Within DFT-r2SCAN, rhombohedral potassium rhodium neptunium sulfide K₃Rh₃NpS₈ (R3̄m) is found to have a formation energy per atom of -1.13 eV atom⁻¹. Within DFT-r2SCAN, trigonal barium titanium vanadium sulfide Ba₂TiVS₆ (P3̄m1) is found to have a formation energy per atom of -1.78 eV atom⁻¹. trigonal Pt₂Ag intermetallic (P3̄m1) was studied in DFT-r2SCAN, where its formation energy per atom equals -0.02 eV atom⁻¹. Within DFT-r2SCAN, V4Mn3Rh (P4/mmm) is found to have a formation energy per atom of -0.23 eV atom⁻¹. Within DFT-r2SCAN, hexagonal LiLa₃SiS₇ (P6₃) is found to have a formation energy per atom of -2.04 eV atom⁻¹. Within DFT-r2SCAN, tetragonal Fe₂Ni₉Zn intermetallic (P4/mmm) is found to have a formation energy per atom of -0.13 eV atom⁻¹. Within r2SCAN+U, monoclinic calcium tungsten fluoride CaWF₅ (P2₁/c) is found to have a formation energy per atom of -3.22 eV atom⁻¹. triclinic C₆H₈CaN₂O₈S₂ (P1̄) was studied in r2SCAN+rVV10, where its formation energy per atom equals -0.91 eV atom⁻¹. Within r2SCAN+rVV10, orthorhombic sodium silver bromide Na₂Ag₂Br₅ (Ima2) is found to have a formation energy per atom of -0.94 eV atom⁻¹. orthorhombic scandium iron boride Sc₂FeB₆ (Pbam) was studied in DFT-r2SCAN, where its formation energy per atom equals -0.76 eV atom⁻¹. Within DFT-r2SCAN, orthorhombic Cm₂O₂(CO₃) (Cmcm) is found to have a formation energy per atom of -2.86 eV atom⁻¹. Within DFT-r2SCAN, BaSrPtAg (Amm2) is found to have a formation energy per atom of -0.57 eV atom⁻¹.